Within rev-vdW-DF2//r²SCAN+rVV10, the etch step *PH + HCl(g) → Cl (on 1 Ga) + *PH-H (HCl splitting its H-Cl bond; once the site has reacted with 1 HCl) on bare GaP(110) (1.25 nm² cell) (remark: not checked against measurements) is found to have an E_a from the adsorbed state of 0.88 eV, an apparent activation barrier relative to the separated reactants of 0.13 eV and an E_b,rev of 0.59 eV.
The etch step (*O)Si(OH)3 + H2O(g) + H2O(g) → *OH + H2O(g) + Si(OH)4(g) (H2O breaking the last Si-O back bond, with a second H2O as the proton's relay; once the site has reacted with 2 H2O) on α-quartz SiO2(10-10) with 7.6 × 10¹⁴ vicinal silanols cm⁻² (A_cell = 1.31 nm²) was studied in rev-vdW-DF2//r²SCAN+rVV10 (remark: r2SCAN+rVV10 missed its lab check on barriers; a higher saddle may lie on the way; other bonds change too), where its E_a (from the adsorbed state) equals 1.41 eV, its transition state energy E_TS referenced to the free reactants equals 0.09 eV and its energy barrier for the back reaction from the adsorbed product complex equals 0.96 eV.
The reaction O-H* + O-SiH2I* → (O)2SiH2* + HI (later ligand exchange; following O-H* + SiH2I2 → O-SiH2I* + HI; the grafted Si is bonded to one O of the surface) on amorphous InGaZnO4 with a surface OH concentration of 6.9 per nm² (in-plane supercell area 1.16 nm²) was studied in RPBE//r²SCAN+rVV10 (remark: r2SCAN+rVV10 missed its lab check on barriers; one patch of a glass that a learned potential made; the forward barrier counts from a state in which a bond has already changed; the saddle may be that of another motion), where its activation barrier, largest rise from a minimum to a saddle equals 0.74 eV, its E_a,rev (from an intermediate) equals 1.00 eV and its overall barrier height, largest energy difference between any state and a later, higher one, counting desorption equals 0.74 eV.
The etch step (*N)2(*NH)SiH + HF(g) → (*N)2(*NH)SiF + H2(g) (HF replacing H) on β-Si3N4(0001) with 6.0 Si-H and 6.0 NH per nm² (1.50 nm² cell) was studied in HSE06-D3(BJ)//r²SCAN+rVV10 with a ωB97M-V cluster correction (remark: r2SCAN+rVV10 missed its lab check on barriers), where its E_a (from the adsorbed state) equals 1.73 eV, its transition state energy E_TS referenced to the free reactants equals 1.27 eV and its energy barrier for the back reaction from the adsorbed product complex equals 2.87 eV.
The etch step (*Ge)(*Si)(*SiH)GeH + H2O(g) → (*Si)(*SiH)GeH(OH) + *GeH (H2O breaking the Ge-Ge back bond) on Si0.5Ge0.5(100)-(2×1), with one H on each dimer atom (at the Ge that starts bonded to H at 1.54, Si at 2.40, Si at 2.46 and Ge at 2.44 Å, whose 2.44 Å bond breaks, 1.22 nm² cell) was studied in r²SCAN+rVV10 (remark: this method missed its lab check on barriers; one random arrangement of the alloy), where its E_a (from the adsorbed state) equals 1.78 eV, its transition state energy E_TS referenced to the free reactants equals 1.52 eV, its E_a (reverse) equals 0.68 eV and its overall energy barrier (largest rise from any state to a later one) equals 1.78 eV.
Within r²SCAN+rVV10, the reaction H2O(g) + CH3* → OH* + CH4(g) (exchange with a surface group; the molecule's H atom bonds to the surface group's C atom, and the rest of the molecule stays on the surface) at a surface In atom on otherwise clean InN(10-10) surface (neighbouring N atom carrying H, lateral cell area 1.61 nm²) (remark: not checked against measurements) is found to have an E_a from the adsorbed state of 0.83 eV, a relative energy of the transition state (zero = separated reactants) of -0.09 eV and a reverse barrier height with respect to the products in their adsorbed state of 0.96 eV.
The ligand transfer F* + TiCl4 → Cl* + TiFCl3, which hands Cl to a top Mg atom (originally bonded to 5 F) on MgF2(110) (1.58 nm² slab cell) was studied in ωB97M-V//r²SCAN+rVV10 (remark: r2SCAN+rVV10 missed its lab check on barriers; no saddle was found; the ligand ends on another atom), where its E_a from the adsorbed state equals 1.54 eV.
The reaction O-Zr(C5H5)(NMe2)2* + H2O → O-Zr(C5H5)(NMe2)(OH)* + HNMe2 (co-reactant's ligand exchange; following O-H* + ZrCp(NMe2)3 → O-Zr(C5H5)(NMe2)2* + HNMe2; the grafted Zr is bonded to one O of the surface; one surface proton has also moved) on amorphous Ta2O5 with a surface OH concentration of 4.7 per nm² (in-plane supercell area 1.27 nm²) was studied in ωB97M-V//r²SCAN+rVV10 (remark: r2SCAN+rVV10 missed its lab check on barriers; a barrierless path may exist; a lower path may exist; one patch of a glass that a learned potential made; the starting surface has a lower form), where its activation barrier from an intermediate equals 0.62 eV and its relative energy of the transition state (zero = separated reactants) equals -0.67 eV.